Calculated properties

Compound; Space group; Case; Method; Remark; Result
H_ad on free-standing ML 2H-WTe2; -; -; HSE06 hybrid DFT; "the same atoms are lower as another defect; such sites, shapes and spins missed their lab check"; "height of the H atom above the sheet's outer atomic plane (charge 0) 0.02 Å; Bader charge of the H atom (charge 0) -0.23 e; net spin moment (charge -1) 0.0 μB; distance from the H atom to its nearest neighbour, Te (charge -1) 2.26 Å; height of the H atom above the sheet's outer atomic plane (charge -1) 1.13 Å; Bader charge of the H atom (charge -1) -0.37 e"
amorphous InGaZnO4 quenched at 270 K/ps; -; "O atom (of a hydroxyl; neighbours Zn at 2.09 Å (which has 4 O), In at 2.28 Å (6 O), In at 2.52 Å (6 O); H at 0.977 Å; 0.98 Å from the defect) at interstitial H (charge +1; as a hydroxyl; nearest metals Zn at 2.4 Å, Zn at 2.6 Å, In at 2.7 Å, Ga at 3.0 Å and In at 3.0 Å)"; HSE06 on r²SCAN geometries; "such values missed their lab check; a learned potential made the glass; includes a lasting rearrangement of the glass; the sign means little, as η is near 1"; "quadrupole coupling C_Q of ¹⁷O -4.99 MHz; field-gradient asymmetry η 0.96"
V_O + N near the interface of a-Al2O3 on a-InGa3Zn2O8; -; in the amorphous InGa3Zn2O8, 0.3 Å away from interface 1; HISS; "one site in one model; includes a wider rearrangement of the stack; a lower structure may be missing; not checked against measurements"; "binding energy (positive if bound) relative to a free N atom (charge +2 before and after) 2.07 eV; binding energy (positive if bound) relative to a free N atom (Fermi level at the VBM of amorphous InGa3Zn2O8) 6.20 eV"
β-Ga2O3 (C2/m) with Sn on 8.33% of the Ga sites (3.2×10²¹ cm⁻³); -; periodic array of neutral dopants, site beside 6 O, at the undoped r2SCAN lattice, site symmetry m, no spin-orbit coupling; LAK on r²SCAN geometries; "the same calculation in HSE06 missed its lab check; the Fermi level is uncertain"; "Fermi level above the valence band edge 4.957 eV; rise of the absorption edge 1.724 eV"
Cu2O(100) with 5.6×10¹⁴ cm⁻² bridging OH (copper native oxide model); -; reaction O-H* + MoO2Br2 → O-MoO2Br* + HBr, 1.43 nm² periodic slab model; rev-vdW-DF2//r²SCAN+rVV10; "r2SCAN+rVV10 missed its lab check on barriers; the path was followed in a higher electronic state"; transition-state energy (relative to the separated reactants) -0.28 eV
Zr-substituted perovskite SrTiO3 (1 Zr on Ti sites per 4 formula units); -; epitaxial (001) film, -1% in-plane biaxial strain, P1 symmetry; r²SCAN+rVV10; "not checked against measurements; for one orientation of the dopants"; "effective coordination number of Zr 6; largest displacement of Zr from its ideal site 0.03 Å; mean bond length of Ti 1.947 Å; shortest bond of Ti 1.849 Å; effective coordination number of Ti 5.8; largest displacement of Ti from its ideal site 0.14 Å"
reaction MoO2Br2(g) + 3 SiH3CH3(g) → MoSi2(s) + SiBr2(g) + 2 CO(g) + 15/2 H2(g) + CH3(g); -; -; ωB97M(2) with measured sublimation enthalpies and rev-vdW-DF2's formation energy of the solid; the same calculation in ωB97M-V missed its lab check; reaction enthalpy at 298 K 4.28 eV
amorphous In-Ga-Zn oxide (In:Ga:Zn = 2:1:1); -; "O atom (bonded to 2 In and 2 Zn; 3.89 Å from the defect) at interstitial H (charge +1; as a hydroxyl; nearest metals Zn at 2.5 Å, Ga at 2.5 Å, In at 2.6 Å, Ga at 2.7 Å and In at 2.8 Å)"; LAK on r²SCAN geometries; "such values missed their lab check; a learned potential made the glass"; quadrupole coupling C_Q of ¹⁷O 2.02 MHz
zinc-blende gallium monophosphide; F-43m, cubic; W(Ga) defect, -1 charge state, excluding phonon scattering by free carriers; PBEsol (partly with r²SCAN force constants) + T-matrix and Boltzmann transport; "the same calculation in r2SCAN missed its lab check on dopants that give free carriers; the defect's scattering is probably a little low; from a small supercell, whose images affect the defect strongly"; "threshold defect concentration (lowering the lattice thermal conductivity at 300 K by 10%) 2.3e+18 cm⁻³; threshold defect concentration (lowering the lattice thermal conductivity at 300 K by 50%) 4.4e+19 cm⁻³"
hydroxyl-terminated monoclinic ZrO2(-111) with 2.3 terminal and 2.3 bridged OH per nm² plus 2.3 coadsorbed H2O per nm²; -; "band of the rock of OH2 bonded to Zr (mixed with the wag of OH2 bonded to Zr; bend of OH bonded to two Zr; one mode per cell), slab model with a cell area of 1.3 nm²"; DFT (PBEsol); such values missed their lab check in r2SCAN+rVV10; harmonic wavenumber 698 cm-1
gaseous WO(NMe2)⁻; -; triplet, anion of: (dimethylamido)oxotungsten; ωB97X-D3(BJ); a ground state's spin is unsure; "W-O distance 1.727 Å; W-N distance 2.007 Å; N-W-O angle 141 degrees"
zinc- and silicon-codoped wurtzite AlN, with 8.33% and 8.33% of cation sites occupied, respectively; -; (0001) film, εxx = εyy = +1%, single SQS cell (Al40Zn4Si4N48); r²SCAN+rVV10; -; "mean Bader charge of Al 2.50 e; mean Bader charge of Zn 1.10 e; mean Bader charge of Si 3.13 e; mean Bader charge of N -2.44 e"
reaction of the F⁻ anion with SiF3–OSi(OH)3 (model compound for SiO2) that cleaves the Si–O linkage in water; -; plus 3 explicit H2O, etchant conc. 1 M, proceeding associatively on a path other than the lowest found; ωB97M-V/SMD//B3LYP-D4; "this method missed its lab check; rough, as a constrained structure stands in for a saddle"; Gibbs energy barrier at 25 °C (largest rise from the reactants or any minimum reached first) 51.9 kJ/mol
decomposition of adsorbed SiBr2I to adsorbed SiBr2 and adsorbed I on silicon-terminated TiSi(210) (indexed with b < c < a); -; -; harmonic transition-state theory on optB88-vdW//rev-vdW-DF2; "the same calculation in rev-vdW-DF2 missed its lab check on barriers; no saddle, as the path falls straight to the products"; "log10 of the forward rate constant in s⁻¹ (200 °C) 13.0; log10 of the forward rate constant in s⁻¹ (300 °C) 13.1; log10 of the forward rate constant in s⁻¹ (400 °C) 13.1; log10 of the backward rate constant in s⁻¹ (300 °C, per site at unit coverages) 11.6"
sp²-bonded a-BN; -; reaction B-N + NH3 → B-NH2 + H-N of one molecule with one B-N bond, attack at the B of one BN3 unit, 1.47 Å bond taken as typical, leaving N shared by 3 B at 110° and 122° to this bond; rev-vdW-DF2 on r²SCAN+rVV10 geometries; "barely checked against measurements; the glass is a bond-switching model; probably about 0.2 eV too low, to judge by coupled cluster on molecules; the attacked bond doesn't fully break"; transition-state energy (relative to the free gas and the empty glass) 1.34 eV
the gas-phase reaction Zr(CF3)(NMe2)3 → Zr(NMe2)3 + CF3; -; -; a collision-limit estimate on r²SCAN-D4//PBE0-D3(BJ); not checked against measurements; "log10 of an upper bound on the high-pressure rate constant in s⁻¹ (200 °C) -15.4; log10 of an upper bound on the high-pressure rate constant in s⁻¹ (300 °C) -9.4; log10 of an upper bound on the high-pressure rate constant in s⁻¹ (400 °C) -5.1"
Si2H6 adsorbed on Si-terminated ZrSi2(021) (axes c < a < b); -; -; optB88-vdW//rev-vdW-DF2; "the same calculation in rev-vdW-DF2 missed its lab check on binding energies; a pose with a barely broken bond is lower; some starts fell apart, so it may be short-lived"; "harmonic free energy of adsorption at 10 Pa (200 °C) 0.67 eV; harmonic free energy of adsorption at 10 Pa (300 °C) 0.91 eV; harmonic free energy of adsorption at 10 Pa (400 °C) 1.15 eV"
dissociative ionization of gaseous SF2Br into SF2 + Br⁺ + 2 e⁻ by electron impact; -; -; PBE0-D3(BJ)//ωB97X-D3(BJ); not checked against measurements; thermochemical threshold energy at 0 K 12.57 eV
non-crystalline SiO2 layer over a non-crystalline InGaZnO4 underlayer; -; "Zn atom (bonded to 4 O at 1.91 to 2.10 Å; 2.7 Å from the defect's centre; 0.4 Å into the amorphous InGaZnO4 from the interface) at an O vacancy with added 2 H (charge +4; 0.8 Å into the amorphous SiO2 from the interface) in a stack"; PBEsol ΔSCF on HSE06 geometries; "atoms' shifts narrowly missed their lab check; one small model of the interface; includes a wider rearrangement of the stack; the passivant doesn't stay bonded at the defect"; "core-level Zn 2p binding-energy shift (relative to the same atom without the defect) 1.12 eV; initial-state part of the Zn 2p shift (relative to the same atom without the defect) 1.17 eV; final-state (screening) part of the Zn 2p shift (relative to the same atom without the defect) -0.05 eV"
amorphous In-Ga-O with In:Ga = 3:1; -; "Ga atom (bonded to 4 O; 3.31 Å from the defect) at interstitial H (charge +1; as a hydroxyl; nearest metals In at 2.8 Å, Ga at 2.9 Å, In at 2.9 Å, In at 3.1 Å and In at 3.1 Å)"; r2SCAN meta-GGA; "not checked against measurements; a learned potential made the glass; includes a lasting rearrangement of the glass; without the cell's charged background, about 0.2 eV higher per unit of positive charge; with the core hole its sign may differ"; "initial-state Ga 1s binding-energy shift (relative to its element's mean in the defect-free film) -0.28 eV; initial-state Ga 1s binding-energy shift (relative to the same atom without the defect) -0.07 eV"
Sn2Lu; Cmcm, orthorhombic; r²SCAN meta-GGA geometry, axes labelled b, a, c from longest to shortest; HSE06 hybrid DFT; -; mean Fermi velocity 10.0 ×10⁵ m/s
the aqueous cleavage of the Si-N bond of Si(NHSiH3)(NH2)2-NHSiH3 (a cluster model of silicon nitride) by HF; -; 3 further explicit waters, etchant at 1 mol/L, associative path; ωB97M-V/SMD//B3LYP-D4; "this method missed its lab check; probably overstates the barrier, as another protonated group would leave first; ωB97M-V's Si-N barriers are far below those from measured etch rates"; "Gibbs energy barrier at 25 °C (largest rise from the reactants or any minimum reached first) 66.9 kJ/mol; log10 of the Eyring rate per bond in s⁻¹ (25 °C, 1 mol/L of etchant) 1.1; log10 of the second-order Eyring rate constant per bond in L mol⁻¹ s⁻¹ (25 °C, dilute limit) 9.3"
bcc Mo(110) / 3 atomic planes of N-terminated rock-salt TiN(111) / fcc Cu(111) junction; -; layers named in order from the bottom, domain matching 10:9:12 in surface cells, strain within 1.9%, close-packed rows offset in azimuth by 0° then 29° relative to the preceding layer; r2SCAN meta-GGA; an idealized interface; "interlayer spacing (between the lower Mo and the TiN) 1.26 Å; shortest Mo-N distance (between the lower Mo and the TiN) 2.07 Å; shortest Mo-Ti distance (between the lower Mo and the TiN) 2.95 Å"
zinc- and silicon-codoped wurtzite GaN, with 8.33% and 8.33% of cation sites occupied, respectively; -; stress-free, Ga40Zn4Si4N48 SQS supercell, one configuration, monodomain; r2SCAN meta-GGA; not checked against measurements; "piezoelectric constant e33 0.67 C/m²; piezoelectric constant e31 -0.41 C/m²; piezoelectric constant e15 -0.27 C/m²; piezoelectric constant e31,f of a clamped film -0.58 C/m²"
Si3N4/Al0.25Ga0.75N (polar faces); -; "N atom (bonded to 3 Ga at 1.87 to 1.88 Å; 3.6 Å from the defect's centre; 0.8 Å into the Al0.25Ga0.75N from the interface at the N face (000-1) of Al0.25Ga0.75N) at a Si dangling bond (backed by three N) (charge 0; spin moment 1 μB; 1.0 Å into the amorphous Si3N4 from the interface at the N face (000-1) of Al0.25Ga0.75N) in a stack"; HSE06 hybrid DFT; one small model of the interface; intrinsic-atomic-orbital (IAO) charge of N (ground state) -0.92 e
adsorbed GeH4 on fluorinated monoclinic-phase HfO2(001) with a bridging F density of 7.6 nm⁻²; -; 0.95 intact molecules per nm²; ωB97M-V//r²SCAN+rVV10; "not checked against measurements; one of several forms of this termination; the surface is metastable, as it has a lower form"; adsorption energy (negative if bound) -0.46 eV
amorphous In-Zn oxide (In:Zn = 1:1); -; "O atom (bonded to 1 In and 3 Zn; 3.87 Å from the defect) at interstitial H (charge -1; as a hydroxyl; nearest metals In at 2.6 Å, In at 2.6 Å, Zn at 2.7 Å, In at 2.7 Å and Zn at 2.7 Å)"; r2SCAN meta-GGA; "such values missed their lab check; a learned potential made the glass; the structure isn't a minimum in HSE06; it may ionize in a larger cell; metals trap two of the electrons, and in HSE06 such forms are almost never as stable as charge +1; includes a lasting rearrangement of the glass"; "quadrupole coupling C_Q of ¹⁷O -2.12 MHz; field-gradient asymmetry η 0.61"
amorphous In-Ga-Zn-O (In:Ga:Zn = 1:1:2); -; Zn atom (bonded to 4 O at 1.90 to 2.04 Å), non-defective cell, melt-quench realization 2; r2SCAN meta-GGA; "such values missed their lab check; a learned potential made the glass; the sign means little, as η is near 1"; "quadrupole coupling C_Q of ⁶⁷Zn -17.7 MHz; field-gradient asymmetry η 0.98"
single Mo adatom on W(110) with both in-plane lattice constants reduced by 3%; -; -; RPBE; not checked against measurements; hopping diffusion barrier in the easiest direction 0.753 eV
bare (100) face of TiN; -; "C atom (bonded to 2 H and 2 C; 2.9 Å above the adsorbate-free surface's top heavy atom) of intact adsorbed butanal, coverage 0.86 × 10¹⁴ cm⁻²"; r²SCAN on r²SCAN+rVV10 geometries; the hole is probably overscreened in this small cell; "Bader charge of C (with the core hole, counting its charge) -1.08 e; adsorbate's gain of Bader electrons with the core hole (which overstates the charge transfer) 0.44"
an isolated pair of neutral Fe and Cd atoms; -; lowest electronic state found, relative to the separate atoms; scalar-relativistic LDA; not checked against measurements; "interaction energy (1.3 Å apart) 38.29 eV; interaction energy (1.4 Å apart) 25.14 eV; interaction energy (1.5 Å apart) 16.16 eV; interaction energy (1.6 Å apart) 10.34 eV; interaction energy (1.8 Å apart) 3.825 eV; interaction energy (2 Å apart) 0.890 eV"
the reaction Ti(C6H6)2(g) + 2/3 Si3H8(g) → TiSi2(s) + 2 C6H6(g) + 8/3 H2(g); -; -; r²SCAN+rVV10//rev-vdW-DF2; this method missed its lab check, putting depositions too far uphill; "electronic reaction energy -1.93 eV; reaction free energy with each gas at 1 bar (200 °C) -3.54 eV; reaction free energy with each gas at 1 bar (300 °C) -3.85 eV; reaction free energy with each gas at 1 bar (400 °C) -4.17 eV"